Task: estimate the r²SCAN and r²SCAN+rVV10 result for Ca2SnSe3 in P-3m1.
Answer: max. polar LO freq. 258 cm^-1

Task: estimate the r²SCAN+U and HSE06 result for CrP2O7 in P21, #4 (remark: signs depend on the cell's orientation).
Answer: piezoelectric modulus e34 0.31 C m⁻² and piezoelectric modulus e36 0.00 C m⁻²